Zr2MnAu (P4/mmm); r2SCAN; volume: 19 Å³/atom